At the rev-vdW-DF2 level, SiHCl3 adsorbate on the Si-terminated (111) surface of CoSi2 precovered with 3.4 C₂H₅C₅H₄ per nm² (lateral cell area: 1.49 nm²) (remark: this method missed its lab check on clean surfaces; the layer has a lower arrangement that the search missed; the clean surface's cell may differ in width) shows a change in adsorbate binding energy from the clean surface (positive = weakened, negative = strengthened) of -0.03 eV.
At the optB88-vdW//rev-vdW-DF2 level, Ru(chd) adsorbed on Ru(10-15) precovered with 13.3 O per nm² (1.35 nm² cell, chd: 1,3-cyclohexadiene) (remark: the same calculation in rev-vdW-DF2 missed its lab check on clean surfaces; the layer rearranges into a higher form than its reference, and a lower one may exist; the search may have missed a lower arrangement of the layer; it binds differently on the clean surface) shows a change in adsorbate binding energy from the clean surface (positive = weakened, negative = strengthened) of 1.25 eV.